Computed values

- Mn2NiAuN (P4/mmm): DFT-r2SCAN incompressibility 157 GPa
- Ca3Ag3Ga8 (Immm): DFT-r2SCAN mean Bader basin volume V<sub>Bader</sub> of Ca 13.9 Å³, mean Bader basin volume V<sub>Bader</sub> of Ag 21.2 Å³, mean Bader basin volume V<sub>Bader</sub> of Ga 20.7 Å³
- Rb4Pb9 (P21/m): DFT-r2SCAN d<sub>NN</sub>(Pb–Pb) 3.09 angstrom, shortest Rb–Pb bond length 3.75 angstrom
- Sc4NIBr4 (C2/m): r2SCAN+rVV10 imaginary part of the dielectric constant due to interband transitions at 3 eV 2.5, imaginary part of the dielectric constant due to interband transitions at 5 eV 2.7
- Ni5Cu2Sb (I4/mmm): DFT-r2SCAN Ni 3d partial density of states at the Fermi level per eV per Ni atom 0.75, Cu 3d partial density of states at the Fermi level per eV per Cu atom 0.19, Sb 5s partial density of states at the Fermi level per eV per Sb atom 0.023, Sb 5p partial density of states at the Fermi level per eV per Sb atom 0.36
- inverse weberite MnFeF<sub>5</sub>·2H<sub>2</sub>O: r2SCAN+U a-axis hole effective mass 5.9 m₀, hole effective mass along b 8.7 m₀, c-axis hole mass m<sub>h</sub>,c 11 m₀
- Ni<sub>2</sub>AgGa<sub>2</sub> (P4/mbm): DFT-r2SCAN Ni 3d partial density of states at the Fermi level per eV per Ni atom 0.64, Ag 4d partial density of states at the Fermi level per eV per Ag atom 0.041, Ga 4s partial density of states at the Fermi level per eV per Ga atom 0.035, Ga 4p partial density of states at the Fermi level per eV per Ga atom 0.29
- Hf<sub>2</sub>Mn<sub>3</sub>Co (R-3m): DFT-r2SCAN log-log slope of magnetic moment versus volume 1.31, hydrostatic bulk modulus 116 GPa
- MgZrPt<sub>2</sub>Al<sub>2</sub> (P-3m1): DFT-r2SCAN DOS at E<sub>F</sub> with SOC 0.44 per eV per atom, cohesive energy including spin-orbit coupling 5.08 eV/atom
- BaGeSiS<sub>4</sub> (P2<sub>1</sub>/m): DFT-HSE06 calculated direct gap E<sub>g</sub>^dir 3.41 eV, bandgap calculated with spin–orbit coupling (SOC) 3.40 eV
- SrIrZnSn (R3m): DFT-r2SCAN width of the hyperbolic region 0.07 eV, average interband ε₂ between 800 and 2500 nm 33
- CrCoRh2 (I4/mmm): DFT-r2SCAN R at λ = 450 nm 63 %, R at λ = 550 nm 66 %, R at λ = 633 nm 69 %, R at λ = 650 nm 70 %
- SrLaSn<sub>2</sub> (Pmc2<sub>1</sub>): DFT-r2SCAN La 5d orbital occupancy per atom 2.2, occupied La 5d band center relative to the Fermi level -1.68 eV, La 4f orbital occupancy per atom 0.1, occupied La 4f band center relative to the Fermi level -1.39 eV, Sn 5s orbital occupancy per atom 1.5, occupied Sn 5s band center relative to the Fermi level -7.37 eV
- SrScNpO<sub>6</sub> (P-31c): DFT-r2SCAN O 2p orbital occupancy per atom 4.7, occupied O 2p band center relative to the valence band maximum -1.93 eV
- Ba<sub>3</sub>CuGa<sub>3</sub> (C2/m): DFT-r2SCAN shortest Cu–Ga bond length 2.49 angstrom, d<sub>NN</sub>(Ga–Ga) 2.74 angstrom, shortest Ba–Cu bond length 3.37 angstrom, shortest Ba–Ga bond length 3.38 angstrom
- WMo<sub>2</sub>Fe (Cmm2): DFT-r2SCAN plasma frequency ω<sub>p</sub> 5.91 eV, Fermi velocity v<sub>F</sub> (rms) 6.11 ×10⁵ m/s, ρλ 9.34 ×10⁻¹⁶ Ω m², lowest plasma frequency ω<sub>p</sub> 3.16 eV, maximum plasma frequency 7.03 eV, ρ<sub>0λ</sub> along the best axis 6.96 ×10⁻¹⁶ Ω m²